Simulation summary

[DFT-PBEsol] Sn3InO (space group Pm-3m, no. 221), +2% biaxial strain parallel to (001), zero out-of-plane strain (remark: without LO-TO splitting): highest Γ-point phonon frequency = 82 cm^-1